compound, symmetry, case, functional, remark, result
AlIn, P4/mmm, -, PBE, -, formation enthalpy 0.2 eV per atom
Li3Ga2AlS6, C2/m, -, WC, -, average volume per atom 16 Å³ per atom
ZrO2, -, "(010) film, about 8 Å thick, with Sn for the outermost Zr", r2SCAN, -, IP 6.1 eV
delta-AuSn, -, -, PBE, -, density of states N(E) averaged over approximately EF ± 0.2 eV 0.317 states/eV per atom; mean Fermi velocity ⟨vF⟩ 11.43 10⁵ m/s
Hf3ZrSe8, C2/m, "sheet, 1 layer", PBE0@PBE, -, electron affinity (EA) 4.3 eV
HgTe, F-43m, "(110) surface, 7.1 Å film", SCAN, doubtful: it includes the strain energy of another functional's geometry, surface energy per unit area 0.2 J/m2
zinc-blende gallium bismide, "F-43m, No. 216", "mercury substituting for gallium, 1/16 substitution", PBE, -, density of states N(E) averaged over approximately EF ± 0.4 eV 0.181 states/eV per atom
rutile magnesium difluoride, -, "(001) surface plane, 7.7 Å slab", revTPSS, -, IP 7.8 eV